First-principles data

We ran DFT-r2SCAN on an O atom (bonded to 2 In and 1 Zn; 3.25 Å from the defect) at an O vacancy (charge 0; the missing O was bonded to 2 Ga and 1 Zn; nearest metals Zn at 1.5 Å, Ga at 1.5 Å, Ga at 2.6 Å, In at 3.3 Å and In at 3.8 Å) in low-density amorphous InGaZnO4 (5.24 g/cm³) (remark: not checked against measurements; a learned potential made the glass; includes a lasting rearrangement of the glass; with the core hole its sign may differ) and found that its O 1s binding energy shift without final-state effects, relative to the O average in the defect-free film is -0.66 eV and its initial-state chemical shift of the O 1s XPS binding energy from the same atom's defect-free value is -0.05 eV.
We ran DFT-HSE06 on the Au_Si defect in elemental silicon-I (charge 0, spin 1/2, about C1 symmetry, nucleus: Si with 4 Si at 2.35 to 2.36 Å, 7.79 Å from the atom with the most spin) (remark: not the lowest state that a search found; the ground state is unsure; the isotropic part lacks core polarization) and found that its smallest-magnitude principal value of the ²⁹Si hyperfine tensor is -13.9 MHz, its middle principal silicon-29 HFC value by magnitude is -14.5 MHz and its largest-magnitude principal value of the ²⁹Si hyperfine tensor is -27.0 MHz.
When S on O's site in monoclinic ZrO2 (P21/c) (in its lowest form at each charge) is calculated with DFT-HSE06 (remark: the supercell may bias an open shell's anisotropy; not checked against measurements), the formation energy shift per percent of tensile biaxial (001) strain, q = -1, at EF = EV is -324 meV/% and the formation energy change per unit tensile strain under [100] uniaxial stress, q = -1, EF at the valence band maximum is -52 meV/%.
When the etch step *Pt + *F → PtF(g) (the Pt is an adatom, and takes F from the terrace) on Pt(111) with 0.9 F/nm² on the terrace (surface unit cell of 1.07 nm²) is calculated with transition-state theory on r²SCAN+rVV10 (remark: not checked against measurements; another form of the site takes a further ligand with no barrier; its electronic state is in doubt; the products lie above the transition state; the saddle may be that of another motion), the log10[k(25 °C)/s⁻¹] for crossing the barrier is 8.8, the log10[k(250 °C)/s⁻¹] for crossing the barrier is 10.3 and the log10[k(600 °C)/s⁻¹] for crossing the barrier is 11.2.
When F_i-P_N in wurtzite gallium(III) nitride (P6_3mc) (most stable configuration of each charge state) is calculated with DFT-HSE06 (remark: not checked against measurements), the ΔV_rel (q = -1, EF = EV) is 22.3 Å3, the trace of the relaxation volume tensor for q = -1, EF at the CBM is 16.2 Å3, the formation energy shift per percent of tensile biaxial (001) strain, q = -1, at EF = EV is -382 meV/%, the lowest slope of formation energy vs. tensile strain among defect orientations, uniaxial stress along [100], charge -1, Fermi level at the valence band maximum is -137 meV/% and the max. dE_f/dε over orientations (uniaxial stress ∥ [100], tensile ε > 0, q = -1, EF = E_VBM) is -115 meV/%.
When the etch step (*C)3SiH + OH(g) → (*C)3Si• + H2O(g) (OH• taking H) on 4H-SiC(0001), with one H on each top Si atom (0.98 nm² cell) is calculated with r²SCAN+rVV10 (remark: not checked against measurements; on the hexagonally stacked one of this polytype's two terraces), the E(separated products) − E(separated reactants) is -1.31 eV, the reaction energy before product desorption (relative to isolated reactants) is -1.47 eV and the desorption energy E_des of the volatile product is 0.16 eV.
We ran HSE06 on r²SCAN geometries on an In atom (bonded to 5 O and 1 H; to 6 O without the defect; 1.95 Å from the defect) at interstitial H (charge -1; as H on metal; nearest metals Zn at 1.9 Å, In at 1.9 Å, Ga at 2.6 Å, In at 2.8 Å and Zn at 2.8 Å) in amorphous multicomponent oxide with In, Ga and Zn cations in a mole ratio of 1:3:2 (remark: such values missed their lab check, which had only other elements; a learned potential made the glass; usually not the lowest form at this charge; includes a lasting rearrangement of the glass) and found that its nuclear quadrupole interaction constant C_Q(¹¹⁵In) is 171 MHz.
When a free-standing 0.81 nm diameter [111] nanowire of cubic Ir (iridium) (Fm-3m) (24 atoms per unit cell) is calculated with PBEsol on rescaled r²SCAN geometries (remark: functionals differ widely on its moments), the g(EF), electronic density of states per atom at the Fermi level is 1.80 states/(eV atom).
When CH3N(C)CH2CNCH3_ads on cobalt (0001) is calculated with rev-vdW-DF2, the shortest adsorbate-to-substrate C–Co bond distance is 1.84 angstrom, the shortest adsorbate-to-substrate N–Co bond distance is 2.02 angstrom, the max. C-N bond length (adsorbate) is 1.47 angstrom and the adsorbate C–C bond length is 1.52 angstrom.
We ran optB88-vdW//r²SCAN+rVV10 on the reaction [CHO2]* + Ru(tmm)(CO)3 → [CHO2]Ru(tmm)(CO)2* + CO (Ru(tmm)(CO)3 = tricarbonyl(trimethylenemethane)ruthenium) at a full inhibitor layer of HCOOH (bound by HCOOH → CHO2* + ½ H2; 7.6 per nm²) on bare Ru(0001) (1.57 nm² cell) (remark: not checked against measurements; an unconfirmed saddle) and found that its ETS relative to the separated reactants is 1.58 eV and its barrier height measured from the adsorbed state is 2.26 eV.
When the reaction O-H* + Hf(MeCp)2Me2 → O-Hf(MeCp)2Me* + CH4 (Hf(MeCp)2Me2 = dimethylbis(methylcyclopentadienyl)hafnium) on amorphous WO3 with 4.1 × 10¹⁴ OH/cm² (model of W native oxide) (1.46 nm² surface unit cell) is calculated with optB88-vdW//r²SCAN+rVV10 (remark: r2SCAN+rVV10 missed its lab check on barriers; one patch of a glass that a learned potential made), the barrier height measured from the adsorbed state is 0.31 eV and the ETS relative to the separated reactants is -0.87 eV.
We ran r²SCAN+rVV10 on rev-vdW-DF2 geometries on an ordered monolayer of the thiol C2H6S (R-SH → RS* + ½ H2, R = ethyl) on (111) face of bare gold (5.49 molecules per square nanometre, with 2 in the computational cell) (remark: not checked against measurements; without the metal adatoms that real thiolates bind; without the herringbone reconstruction) and found that its reaction energy per molecule relative to the uncoated surface and gas-phase molecules (negative = favorable) is -0.60 eV.
We ran ωB97M-V/SMD//B3LYP-D4 on the intermediate in the aqueous oxidation of the Si-H bond of Si(GeH3)F2-H (a cluster model of SiGe) by peracetic acid (3 further explicit waters, etchant at 1 mol/L, multistep oxidation; at this point: adduct) and found that its Si–H(leaving group) Wiberg bond index is 0.84, its IAO-derived charge of the silicon center is 1.34 e, its q_IAO(leaving H) is -0.21 e and its Si-O WBO (newly formed bond) is 0.44.
When the gas-phase reaction Si(iPr)4 → Si(iPr)3 + iPr is calculated with PBE0-D3(BJ), the initial-state Si-C bond length for the ligand that is lost is 1.904 angstrom, the total WMBO to the leaving ligand is 0.86, the relaxed bond stiffness (inverse compliance) of the bond being cleaved is 251 N/m, the q_Bader(LG), reactant (LG = leaving group) is -0.69 e and the vertical electronic dissociation energy (unrelaxed fragments) is 385 kJ mol⁻¹.
When Cl on O's site next to interstitial O in alpha-Al2O3 (R-3c) (charge +1, C1 symmetry) is calculated with RPBE at r²SCAN's lattice (remark: the structure may be metastable in r2SCAN), the bond length r(O–O) in the defect center is 1.426 angstrom.
When HfCl4 adsorbed on TiN(111) + 1 ML O (next-layer N sites) + 1/3 ML H (on O) (0.93 nm² surface unit cell) is calculated with transition-state theory on optB88-vdW//r²SCAN+rVV10 (remark: not checked against measurements; includes a surface proton's move), the Arrhenius activation energy for molecular desorption (250 °C) is 1.29 eV, the lg(k_des/s⁻¹), molecular desorption, T = 150 °C is 2.7, the lg(k_des/s⁻¹), molecular desorption, T = 250 °C is 5.6, the lg(k_des/s⁻¹), molecular desorption, T = 350 °C is 7.6 and the lg(k_des/s⁻¹), molecular desorption, T = 450 °C is 9.0.
We ran ωB97M-V/C-PCM//B3LYP-D4 on the cleavage of the Ti–O bond by aqueous OH⁻ in the TiF3-OTi(OH)3 cluster model of TiO2 (3 additional explicit water molecules, 1 M etchant, hydrolysis) (remark: this method missed its lab check; the metal has fewer neighbors than in many solids, so may react far more easily than its film; the metal may hold too few waters; ωB97M-V's barriers on metals are below measured ones; forms with a further bridge, which can be much lower, were left out) and found that its ΔG‡ at 25 °C (maximum rise in G from the reactants or any prior minimum) is 38.3 kJ mol⁻¹ and its log₁₀(k_TST/s⁻¹) per bond (25 °C, [etchant] = 1 M) is 6.1.
We ran scalar-relativistic r²SCAN on an isolated pair of neutral S and Ag atoms (lowest electronic state found, spin-unrestricted) and found that its ⟨S²⟩ value at R = 0.6 Å is 0.75, its ⟨S²⟩ value at R = 0.7 Å is 0.75, its ⟨S²⟩ value at R = 0.8 Å is 0.76, its ⟨S²⟩ value at R = 0.9 Å is 0.76, its ⟨S²⟩ value at R = 1 Å is 0.76 and its ⟨S²⟩ value at R = 1.1 Å is 0.76.
We ran r²SCAN+rVV10 on La/Ta co-doped tetragonal Hf0.5Zr0.5O2 (P42/nmc) with 3.12% La and 3.12% Ta on the cation sites (zero pressure, one Hf15Zr15LaTaO64 SQS) (remark: not checked against measurements) and found that its calculated E_gap (counting any defect levels) is 4.42 eV.
We ran LAK on r²SCAN geometries on a Ga atom (bonded to 4 O at 1.81 to 1.87 Å) in amorphous Ga-Zn-O with Ga:Zn = 1:2 (defect-free, melt-quenched sample 1) (remark: such values missed their lab check; a learned potential made the glass) and found that its ⁷¹Ga quadrupolar coupling constant C_Q is -9.7 MHz.
When an O vacancy with added NH near the interface of amorphous HfO2 on amorphous InGa3Zn2O8 (at a depth of 0.7 Å in amorphous InGa3Zn2O8 from interface 1) is calculated with DFT-r2SCAN (remark: one site in one model; a nearby site is lower; a lower state of another sort isn't counted; a lower structure may be missing; not checked against measurements), the NH binding energy in the n-type limit (εF at the CBM of amorphous InGa3Zn2O8, isolated-radical reference, positive means bound) is 3.65 eV.
When an O atom (neighbours Ga at 1.88 Å (which has 4 O), Zn at 1.94 Å (4 O), Zn at 2.14 Å (4 O), Zn at 2.20 Å (4 O)) in amorphous multicomponent oxide with In, Ga and Zn cations in a mole ratio of 2:1:1 (non-defective cell, melt-quench realization 4, spectrum broadened by 1 eV, photon energies calibrated using the experimental ZnO peak) is calculated with r²SCAN with a full core hole (remark: such values missed their lab check; a learned potential made the glass), the O K-edge absorption onset at a cross section of 0.25 Mb is 532.08 eV, the centre of gravity of the oxygen K-edge X-ray absorption spectrum over 528–548 eV is 538.55 eV, the position of the 1st of 3 absorption peaks at the O K edge is 534.3 eV, the O K-edge XAS peak position (peak 2 of 3) is 538.9 eV and the oxygen K-edge NEXAFS peak position (3rd peak out of 3) is 543.2 eV.
When the aqueous cleavage of the Si-H bond of SiH(SiH3)2-H (a cluster model of silicon) by HF (3 further explicit waters, etchant at 1 mol/L, associative path) is calculated with ωB97M-V/C-PCM//B3LYP-D4 (remark: this method missed its lab check), the ΔG‡ at 25 °C (maximum rise in G from the reactants or any prior minimum) is 99.0 kJ mol⁻¹ and the log₁₀(k_TST/s⁻¹) per bond (25 °C, [etchant] = 1 M) is -4.6.
We ran RPBE ΔSCF on r²SCAN+rVV10 geometries on an O atom (bonded to H and C) of intact adsorbed hexafluoroacetylacetone (enol) on bare RuAl(110) surface (adsorbed at an areal density of 1.00/nm²) (remark: not checked against measurements) and found that its core-level O 1s binding-energy shift (relative to O bonded to H and C in gaseous Hhfac, after adding the adsorbate-free surface's work function) is -2.94 eV.